r2SCAN run on Hf3BN2 (Immm, orthorhombic) finished: average on-site harmonic force constant for hafnium = 251 N/m, average on-site harmonic force constant for boron = 260 N/m, average on-site harmonic force constant for nitrogen = 185 N/m
r2SCAN run on Ga2SeS2 (Imm2, orthorhombic) finished: average on-site harmonic force constant for gallium = 171 N/m, average on-site harmonic force constant for selenium = 139 N/m, average on-site harmonic force constant for sulfur = 147 N/m
r2SCAN+rVV10 run on zinc bis(trifluoromethylsulfonyl)imide (P2_1/c, monoclinic) finished: average on-site harmonic force constant for zinc = 141 N/m, average on-site harmonic force constant for carbon = 772 N/m, average on-site harmonic force constant for nitrogen = 460 N/m, average on-site harmonic force constant for sulfur = 1139 N/m, average on-site harmonic force constant for oxygen = 387 N/m, average on-site harmonic force constant for fluorine = 289 N/m
r2SCAN+rVV10 run on YVSe4 (P-1, triclinic) finished: average on-site harmonic force constant for yttrium = 111 N/m, average on-site harmonic force constant for vanadium = 343 N/m, average on-site harmonic force constant for selenium = 121 N/m
r2SCAN run on CeN (Fm-3m) finished: average on-site harmonic force constant for cerium = 165 N/m, average on-site harmonic force constant for nitrogen = 70 N/m
r2SCAN+rVV10 run on PbSe3 (P2_1/m, monoclinic) finished: average on-site harmonic force constant for lead = 68 N/m, average on-site harmonic force constant for selenium = 111 N/m
r2SCAN run on SrCaTi2O6 (Pmc2_1, orthorhombic) finished: average on-site harmonic force constant for strontium = 128 N/m, average on-site harmonic force constant for calcium = 92 N/m, average on-site harmonic force constant for titanium = 337 N/m, average on-site harmonic force constant for oxygen = 184 N/m
r2SCAN run on Sc2Ti2O7 (C2/m, monoclinic) finished: average on-site harmonic force constant for scandium = 238 N/m, average on-site harmonic force constant for titanium = 498 N/m, average on-site harmonic force constant for oxygen = 220 N/m